Computed values

[r²SCAN molecular dynamics] clean (100) surface of tungsten, one impact of a neutral 15 eV He atom, normal impact, in-plane distance from the aim point 1.36 Å for outermost-layer W and 1.23 Å for W at depth 1.5 Å, sample at 0 K, depths referenced to the topmost host atom, negative outward (remark: one trajectory, not a mean): projectile depth position (t = 0.5 fs) = -3.22 Å, projectile depth position (t = 2.9 fs) = -2.57 Å, projectile depth position (t = 5.3 fs) = -1.92 Å, projectile depth position (t = 7.8 fs) = -1.27 Å, projectile depth position (t = 10.4 fs) = -0.63 Å, projectile depth position (t = 13.3 fs) = 0.00 Å